Simulation summary

orthorhombic silver gallium oxide(100) surface (Pna2_1), top layer O, then Ga, AgO and AgGaO, from the bulk band edges
functional: r2SCAN
electron affinity (EA): 5.57 eV

monoclinic ThTe2I2(001) surface (C2/m), top layer Te, then 2 I, from the bulk band edges
functional: HSE06
electron affinity (EA): 4.38 eV

orthorhombic vanadyl arsenate(100) surface (Pnma), top layer O, then O2As, from the bulk band edges
functional: HSE06
electron affinity (EA): 6.48 eV

trigonal cesium nitrate(10-10) surface (P3_1), top layer O, then O, O and 2 N, from the bulk band edges
functional: r2SCAN
electron affinity (EA): 2.35 eV

Bi6MgO8(SO4)2 (C2), (001) surface, ending in half a plane of O over O, from the bulk band edges
functional: HSE06
electron affinity (EA): 3.31 eV

chalcopyrite copper aluminum ditelluride(102) surface, top layer CuAlTe2, then CuAlTe2, from the bulk band edges
functional: r²SCAN+rVV10
electron affinity (EA): 3.27 eV

monoclinic Ca2P2S6(011) surface (P2_1/c), top layer CaS, then 4 S, from the bulk band edges
functional: HSE06
electron affinity (EA): 2.28 eV

monoclinic FeGa2(PO4)3(10-1) surface (C2), top layer O, then O and GaPO2, from the bulk band edges
functional: HSE06
electron affinity (EA): 4.49 eV